Simulation summary

Task: estimate the vdW-DF3-opt1 result for LaCuGe [P$\bar{6}$m2] (ε$_{biax}$ = -0.75% in the (0001) plane).
Answer: density of electronic states g(E) within roughly 0.2 eV on either side of the Fermi level 0.672 states/eV per atom, mean Fermi velocity ⟨v$_F$⟩ 2.657 10⁵ m/s, ΔE vs. the undeformed cell 1.920 meV atom⁻¹ and ⟨σ$_∥$⟩ (tension positive) -1.460 GPa

Q: What does DFT (PBEsol) give for Al$_3$Mo$_5$ [Imm2]?
A: The density of electronic states g(E) within roughly 0.2 eV on either side of the Fermi level is 0.749 states/eV per atom.

Task: estimate the DFT (PBEsol) result for IrNiCu3Al5 [Cm] (+3% shear strain between [100] and [010]).
Answer: density of electronic states g(E) within roughly 0.2 eV on either side of the Fermi level 0.314 states/eV per atom, ΔE vs. the undeformed cell 3.042 meV atom⁻¹ and shearing stress 2.358 GPa

Q: What does PBEsol+SOC give for 4H-Ag [P6$_3$/mmc] (uniaxial [11$\bar{2}$0] strain of -1%)?
A: The density of electronic states g(E) within roughly 0.2 eV on either side of the Fermi level is 0.278 states/eV per atom and the mean Fermi velocity ⟨v$_F$⟩ is 13.50 10⁵ m/s.

Task: estimate the optB88-vdW result for LaFeSi3 [I4mm] (-4.5% uniaxial strain along [110]).
Answer: density of electronic states g(E) within roughly 0.2 eV on either side of the Fermi level 0.461 states/eV per atom

Q: What does r2SCAN meta-GGA give for Cu3Au-type Mn$_3$Ge (ε$_{biax}$ = +0.8% in the (111) plane) (remark: doubtful)?
A: The density of electronic states g(E) within roughly 0.2 eV on either side of the Fermi level is 0.658 states/eV per atom.

Task: estimate the optB88-vdW result for TiPtSe$_2$Te$_2$ [P3m1].
Answer: density of electronic states g(E) within roughly 0.2 eV on either side of the Fermi level 0.360 states/eV per atom

Q: What does SCAN give for Pd$_2$Si [P6$_3$/mmc]?
A: The density of electronic states g(E) within roughly 0.2 eV on either side of the Fermi level is 0.425 states/eV per atom.

Q: What does DFT (PBEsol) give for NdPt$_2$Zn$_3$ [P6/mmm] (remark: doubtful)?
A: The density of electronic states g(E) within roughly 0.2 eV on either side of the Fermi level is 1.368 states/eV per atom and the spin polarisation of the electronic states near the Fermi level is 67.24 %.

Q: What does HSE06 hybrid DFT give for ErB2C [#51]?
A: The density of electronic states g(E) within roughly 0.2 eV on either side of the Fermi level is 0.197 states/eV per atom, the spin polarisation of the electronic states near the Fermi level is -2.16 % and the highest spin moment of any atom is 2.982 μB.

Task: estimate the PBEsol+SOC result for V$_2$W$_3$Sn [Cmmm].
Answer: density of electronic states g(E) within roughly 0.2 eV on either side of the Fermi level 0.618 states/eV per atom

Task: estimate the mBEEF result for In$_4$SeS [Amm2] (ε$_{biax}$ = +1.5% in the (001) plane).
Answer: density of electronic states g(E) within roughly 0.2 eV on either side of the Fermi level 0.216 states/eV per atom

Q: What does WC give for Y$_3$ScGeBiSe$_2$ [Pm]?
A: The density of electronic states g(E) within roughly 0.2 eV on either side of the Fermi level is 0.292 states/eV per atom.

Task: estimate the OFR2 result for ScTiPd6 [P4/mmm] (remark: doubtful).
Answer: density of electronic states g(E) within roughly 0.2 eV on either side of the Fermi level 0.537 states/eV per atom

Q: What does MGGAC give for Ti$_4$CoCu$_3$ [Pmm2]?
A: The density of electronic states g(E) within roughly 0.2 eV on either side of the Fermi level is 0.697 states/eV per atom.

Q: What does OFR2 give for MgYAu2 [P63/mmc]?
A: The density of electronic states g(E) within roughly 0.2 eV on either side of the Fermi level is 0.619 states/eV per atom.

Q: What does HSE06 hybrid DFT give for Mo$_2$W$_3$Ni [Amm2] (at 8 GPa)?
A: The density of electronic states g(E) within roughly 0.2 eV on either side of the Fermi level is 0.689 states/eV per atom.

Task: estimate the r2SCAN meta-GGA result for In$_3$B$_2$Sb$_5$ [C2/m].
Answer: density of electronic states g(E) within roughly 0.2 eV on either side of the Fermi level 0.390 states/eV per atom

Task: estimate the GAM result for CaAgBi [P-6m2] (remark: doubtful: it relaxed to a cell whose proportions differ from the given one's by over 8%).
Answer: density of electronic states g(E) within roughly 0.2 eV on either side of the Fermi level 0.462 states/eV per atom

Task: estimate the HSE03 result for MgTaRuCu [F$\bar{4}$3m].
Answer: density of electronic states g(E) within roughly 0.2 eV on either side of the Fermi level 0.503 states/eV per atom and mean Fermi velocity ⟨v$_F$⟩ 4.978 10⁵ m/s

Task: estimate the r2SCAN meta-GGA result for Ni6CuCo [P4/mmm].
Answer: density of electronic states g(E) within roughly 0.2 eV on either side of the Fermi level 0.747 states/eV per atom, spin polarisation of the electronic states near the Fermi level -64.82 % and highest spin moment of any atom 2.030 μB

Task: estimate the N12 result for WNi$_8$ [I4/mmm] (under uniaxial strain of +2.4% in the [100] direction, other dimensions fixed).
Answer: density of electronic states g(E) within roughly 0.2 eV on either side of the Fermi level 1.159 states/eV per atom, ΔE vs. the undeformed cell 6.313 meV atom⁻¹ and uniaxial stress (+ tensile, − compressive) 8.000 GPa

Task: estimate the DFT-LDA result for V$_4$Mo$_3$Fe [P4/mmm].
Answer: density of electronic states g(E) within roughly 0.2 eV on either side of the Fermi level 0.701 states/eV per atom, spin polarisation of the electronic states near the Fermi level 12.48 % and highest spin moment of any atom 1.129 μB

Task: estimate the r2SCAN meta-GGA result for Ca2Pt2Al [Immm].
Answer: density of electronic states g(E) within roughly 0.2 eV on either side of the Fermi level 0.380 states/eV per atom